* cubic ZnCu4Zr (F-43m, #216), (100) surface: DFT (r2SCAN) WF 4.7 eV
* Mg3In4 (I4/mmm), (001) surface: r2SCAN+rVV10 WF 4.4 eV
* Hf2PtN (Cmcm), (130) surface: DFT (r2SCAN) WF 3.8 eV
* tetragonal NiYP2 (I-4m2, #119), (114) surface, spin polarization neglected: DFT (r2SCAN) WF 3.8 eV
* PdAu6In (I4/mmm), (114) surface: DFT (r2SCAN) WF 5.0 eV
* monoclinic Sc12Cs5O8N8 (P2/m, #10), (001) surface: r2SCAN+rVV10 WF 2.0 eV
* hexagonal AuMnSe2 (P63/mmc, #194), (11-20) surface: DFT (r2SCAN) WF 5.2 eV
* hexagonal Pt3Sm3Ca2 (P63/mcm, #193), (10-12) surface: DFT (r2SCAN) WF 2.9 eV
* hexagonal ordered Zr0.5Ti0.5N (P63/mmc, #194), (10-10) surface: DFT (r2SCAN) WF 2.9 eV
* monoclinic ZrCr4N5 (C2/m, #12), (31-1) surface: DFT (r2SCAN) WF 3.4 eV
* hexagonal Cu3Hf (P63/mmc, #194), (30-31) surface: DFT (r2SCAN) WF 4.2 eV
* trigonal Au2Zr2C (P-3m1, #164), (0001) surface: DFT (r2SCAN) WF 3.5 eV
* rhombohedral GaFe6 (R-3m, #166), (0001) surface: DFT (r2SCAN) WF 4.4 eV
* hexagonal Ir3Ni2La (P6/mmm, #191), (11-22) surface, spin polarization neglected: DFT (r2SCAN) WF 4.2 eV
* tetragonal Al2La3O7 (I4/mmm, #139), (103) surface: DFT (r2SCAN) WF 2.1 eV
* tetragonal Al2TaLi (P4/mmm, #123), (311) surface: DFT (r2SCAN) WF 4.0 eV
* trigonal Al2O (P-3m1, #164), (01-11) surface: r2SCAN+rVV10 WF 3.9 eV
* C54 TiGe2 (Fddd), (311) surface: r2SCAN+rVV10 WF 4.4 eV
* Cu2CdGe3S8 (P2), (100) surface: DFT (r2SCAN) WF 5.7 eV
* monoclinic TaSc4C4 (C2/m, #12), (151) surface: DFT (r2SCAN) WF 3.7 eV
* LuPa3N4 (P4/nmm), (111) surface: DFT (PBEsol) WF 2.4 eV
* triclinic Cu4Li3O8 (P-1, #2), (20-1) surface: DFT (r2SCAN) WF 6.4 eV
* AgCr2Se4 (R-3m), (0001) surface: DFT (r2SCAN) WF 4.7 eV
* orthorhombic Ga8Pd3Y3 (Immm, #71), (001) surface: DFT (r2SCAN) WF 3.9 eV
* tetragonal In2PtPd (P4/mmm, #123), (102) surface: DFT (r2SCAN) WF 4.5 eV
* Heusler MnPd2Sb (Fm-3m, #225), (110) surface: DFT (r2SCAN) WF 4.5 eV
* rhombohedral Al2Ga2C (R-3m, #166), (01-15) surface: DFT (r2SCAN) WF 3.9 eV
* tetragonal Ni2BaGe2 (I4/mmm, #139), (105) surface, spin polarization neglected: r2SCAN+rVV10 WF 3.0 eV
* orthorhombic TiGe (Pnma, #62), (211) surface: DFT (r2SCAN) WF 4.1 eV
* tetragonal AlW3 (P4/nmm, #129), (001) surface: DFT (PBEsol) WF 3.4 eV
* rhombohedral Ni6Re4Nb2P11S2 (R3m, #160), (0001) surface, spin polarization neglected: DFT (r2SCAN) WF 6.2 eV
* rhombohedral W4C3O2 (R-3m, #166), (11-23) surface: DFT (r2SCAN) WF 4.8 eV